Computed values

compound  system  method  remark  transition level above valence band of amorphous Si3N4 (+1/0) [eV]
N vacancy near the interface of SiO2 on Si3N4 (model 2)  layer: amorphous SiO$_{2}$, distance from interface 2: 0.4 Å, bonded atoms: 3 Si  TASK  one site in one model; a metastable level in HSE06; includes a wider rearrangement of the stack; the defect moves or rebonds away from this site; the same calculation in HSE06 missed its lab check  2.49